Simulation summary

compound & system & method & remark & result \\
\hline
a regular Ga-O bond near the interface of amorphous HfO2 on amorphous InGaZn4O7 & 2.1 Å into the amorphous InGaZn4O7 from interface 1, total charge 0, reaction: Ga-O + H2 → Ga-H + H-O & r2SCAN+rVV10 & one path at one site in one model; the products have a lower arrangement; not checked against measurements & reverse activation energy 0.31 eV; energy difference between final and initial states, E_f − Ei -0.06 eV \\
hydrogen-passivated (2×1) reconstruction of the silicon (001) surface, outside the reaction site & reaction AsH2* + H* → AsH* + H2(g) (elimination from an adsorbed fragment; the group's H leaves with the other site's H) at neighbouring atoms of two dimers in one row (Si-AsH2 and Si-H), 2.36 nm² surface cell & RPBE//r2SCAN+rVV10 & not checked against measurements; a spin crossing wasn't calculated; its electronic state is in doubt; the path's product lies well above the lowest; the saddle may be that of another motion & reverse barrier from the adsorbed products 0.09 eV \\
a regular Hf-O bond near the interface of HfO2 on Si(001) & 1.7 Å into the amorphous HfO2 from interface 1, the upper (001) face of Si against HfO2, total charge 0, reaction: among the atoms of Hf-O + H2, a step that breaks Si-O and H-H and forms Si-H, O-Hf and O-H & HISS & one path at one site in one model; a more direct path may be much lower; an end point may not be fully relaxed; more than one step, with one saddle converged; not checked against measurements & reverse activation energy 1.14 eV \\
regular N atom near the interface of nitrided SiO2 on the polar faces of 4H-SiC & 1.1 Å into the amorphous SiO2 from interface 1, the Si face, (0001), of 4H-SiC against nitrided SiO2, total charge +1, reaction: H in a bond of the channel → H on the interface's N & DFT-HSE06 & one path at one site in one model; the products have a lower arrangement; not checked against measurements & reverse activation energy 1.28 eV; energy difference between final and initial states, E_f − Ei -0.85 eV \\
clean In0.5Ga0.5As(110) slab & etch step *InCl2 + Cl2(g) → *InCl2-Cl + Cl (on 1 As and 1 In) (Cl2 splitting its Cl-Cl bond; once the site has reacted with 2 Cl2), 1.46 nm² surface cell & RPBE//r2SCAN+rVV10 & not checked against measurements; a barrierless path may exist; a lower path may exist; a surface atom is also pulled from its site; the alloy is an ordered stand-in; the reacting atom has left the lattice; the saddle may be that of another motion & reverse activation energy 1.72 eV \\
bare W(110) & reaction MoCl4* → MoCl3* + Cl* (further dissociation; following MoCl5 → MoCl4* + Cl*; the grafted Mo is bonded to four W of the surface), 1.13 nm² cell & r2SCAN+rVV10 & not checked against measurements; a structure isn't fully relaxed & reverse activation energy 0.01 eV \\
ordinary Si–O bond in the vicinity of the interface of amorphous HfO2 on amorphous SiO2 & 1.3 Å into the amorphous SiO2 from interface 1, total charge 0, reaction: Si-O + H2 → Si-H + H-O & RPBE & one path at one site in one model; the products have a lower arrangement; not checked against measurements & reverse activation energy 1.00 eV; energy difference between final and initial states, E_f − Ei 2.85 eV \\
C3≡Si• dangling bond near the Al2O3/4H-SiC(0001) interface & 0.9 Å into the 4H-SiC from interface 1, the Si face, (0001), of 4H-SiC against Al2O3, total charge 0, reaction: Si• + H2 → Si-H + H & LC-ωPBE & one path at one site in one model; the end was held apart, and is no minimum; a doubtful saddle; no saddle lies above both ends; the same calculation in HSE06 missed its lab check & reverse activation energy 0.00 eV \\
near-interface Si dangling bond with three O back-bonds at SiO2/Si-strained Si0.75Ge0.25(110) & 4.3 Å into the amorphous SiO2 from interface 2, total charge 0, reaction: Si• + NH3 → Si-NH2 + H & LC-ωPBE & one path at one site in one model; the bonds that change differ from those named; an end point may not be fully relaxed; the products have a lower arrangement; not checked against measurements & reverse activation energy 0.52 eV \\
an O vacancy near the interface of amorphous HfO2 on amorphous In3GaZn2O8 & 0.5 Å into the amorphous In3GaZn2O8 from interface 1, total charge +1, reaction: H in the O vacancy → the vacancy + H on a nearby anion & DFT-r2SCAN & one path at one site in one model; the products have a lower arrangement; not checked against measurements & reverse activation energy 1.26 eV; energy difference between final and initial states, E_f − Ei 0.14 eV \\
nitrogen vacancy near the interface of (0001)-oriented Al0.25Ga0.75N with Al2O3 & 1.5 Å into the Al0.25Ga0.75N from interface 1, the Ga face, (0001), of Al0.25Ga0.75N against Al2O3, total charge +1, reaction: the N vacancy + H2 → 2 H on its cations & DFT-HSE06 & one path at one site in one model; the H2 is bound to the site; not checked against measurements & reverse activation energy 1.76 eV \\
(101) surface of α-cristobalite SiO2 with a single-silanol density of 4.9 nm⁻² & etch step (*O)3Ti(OH) + HF(g) → (*O)3TiF + H2O(g) (HF replacing OH; Ti in place of the reacting Si atom), 1.63 nm² surface cell & RPBE//r2SCAN+rVV10 & r2SCAN+rVV10 missed its lab check on barriers; a higher saddle may lie on the way; the saddle covers only a later part of the step; the saddle covers only part of the step & reverse barrier from the adsorbed products 0.33 eV \\
tetragonal SrTiO3(001) exposing a bare SrO surface plane & etch step *OH + *OH → *O + H2O(g) (H2O forming from OH and a neighbouring OH; once the site has reacted with 2 HCl), 1.21 nm² surface cell & rev-vdW-DF2//r2SCAN+rVV10 & not checked against measurements; a higher saddle may lie on the way; the initial surface may have a lower form; the product is barely a minimum; the saddle covers only a later part of the step; the saddle covers only part of the step & reverse barrier from the adsorbed products 0.01 eV \\
fluorinated (0001)-oriented alpha-phase Al2O3, fluorine areal density 15.3×10¹⁴ cm⁻² & ligand transfer F* + Ga(CH3)3 → CH3* + GaF(CH3)2, which hands CH3 to a top Al atom (originally bonded to 3 O and 3 F), 1.37 nm² surface cell & rev-vdW-DF2//r2SCAN+rVV10 & r2SCAN+rVV10 missed its lab check on barriers; other bonds change too & reverse barrier from the adsorbed products 0.53 eV; overall barrier height with desorption, max(Ej − Ei) for state j after state i 1.83 eV \\
N(Si)2 dangling-bond defect near the Si(001)/Si3N4 interface & 3.0 Å into the amorphous Si3N4 from interface 1, total charge 0, reaction: N• + H2 → N-H + H & HISS & one path at one site in one model; the released atom ends up bonded, not free; an end point may not be fully relaxed; more than one step, with one saddle converged; the path dips below its end; not checked against measurements & reverse activation energy 1.29 eV \\
a regular Al-O bond near the interface of amorphous Al2O3 on amorphous SiO2 & 0.6 Å into the amorphous Al2O3 from interface 1, total charge 0, reaction: Al-O + H2O → Al-OH + H-O & RPBE & one path at one site in one model; the bonds that change differ from those named; an end point may not be fully relaxed; more than one step, with one saddle converged; the path dips below its end; not checked against measurements & reverse activation energy 0.53 eV \\
H-covered AlN(0001) & reaction GaCl3(g) + H* → GaCl2* + HCl(g) (exchange with a surface group; the molecule's Cl atom bonds to the surface group's H atom, and the rest of the molecule stays on the surface) at a surface Al atom, H on three top atoms in four, 1.00 nm² cell & ωB97M-V//r2SCAN+rVV10 & not checked against measurements; other bonds change too & reverse barrier from the adsorbed products 1.55 eV \\
Ga dangling bond back-bonded to three N atoms near the Si3N4/GaN(1-100) interface & 0.7 Å into the GaN from interface 1, total charge 0, reaction: Ga• + H2 → Ga-H + H & RPBE & one path at one site in one model; the end was held apart, and is no minimum; a doubtful saddle; no saddle lies above both ends; not checked against measurements & reverse activation energy 0.00 eV \\
a regular Si-O bond near the interface of SiO2 on Si(001) & 0.7 Å into the amorphous SiO2 from interface 1, total charge 0, reaction: among the atoms of Si-O + H2O, a step that breaks O-H and forms Si-O and O-H & DFT-HSE06 & one path at one site in one model; a more direct path may be much lower; not checked against measurements & reverse activation energy 0.35 eV \\
As_2O≡Ga• centre near the interface of Al2O3 on Ga-terminated GaAs(001) & 0.8 Å into the GaAs from interface 1, the upper cation-terminated (001) face of GaAs against Al2O3, total charge -1, reaction: Ga-H + H in a bond of the channel → bare Ga + H2 & HISS & one path at one site in one model; the H2 is bound to the site; an end point may not be fully relaxed; not checked against measurements & reverse activation energy 0.13 eV \\
Ga dangling-bond centre with two As and one O neighbours near the interface of Al2O3 and cation-terminated In0.5Ga0.5As(001) & 0.5 Å into the In0.5Ga0.5As from interface 2, the lower cation-terminated (001) face of In0.5Ga0.5As against Al2O3, total charge +1, reaction: Ga-H → bare Ga + H in a nearby bond & HISS & one path at one site in one model; the bonds that change differ from those named; an end point may not be fully relaxed; the products have a lower arrangement; not checked against measurements & reverse activation energy 0.31 eV \\
a regular O atom near the interface of amorphous Al2O3 on β-Ga2O3(-201) & 3.4 Å into the amorphous Al2O3 from interface 1, total charge +1, reaction: O-H → H on another O, sought towards the channel's middle & HISS & one path at one site in one model; not checked against measurements & reverse activation energy 0.12 eV \\
β-Si3N4(0001) with 6.0 × 10¹⁴ NH2/cm² and 6.0 × 10¹⁴ NH/cm² & etch step (*N)SnF3 + HCl(g) → *NH + SnClF3(g) (HCl breaking the last Sn-N back bond; once the site has reacted with 2 HF; Sn in place of the reacting Si atom; the site also has a dative bond to *NH; the site also has a dative bond to *NH2), 1.50 nm² surface cell & HSE06-D3(BJ)//r2SCAN+rVV10 & r2SCAN+rVV10 missed its lab check on barriers; a higher saddle may lie on the way; the saddle covers only a later part of the step; the saddle covers only part of the step & reverse barrier from the adsorbed products 1.53 eV \\
ordinary In–O bond in the vicinity of the interface of amorphous Al2O3 on amorphous In3GaZn2O8 & 1.7 Å into the amorphous In3GaZn2O8 from interface 1, total charge 0, reaction: In-O + H2 → In-H + H-O & DFT-r2SCAN & one path at one site in one model; may include a change elsewhere in the stack; the end is hardly a minimum; not checked against measurements & reverse activation energy 0.01 eV; energy difference between final and initial states, E_f − Ei 0.50 eV \\